Calculated properties

When S at the Σ7 (21-30)[0001] symmetric tilt grain boundary in hcp Ru (substituting on the most open Ru site, one solute atom per 0.61 nm²) is calculated with r2SCAN (remark: this method missed its lab check), the segregation energy ΔE_seg from a bulk Ru substitutional site (negative if bound) is -1.37 eV.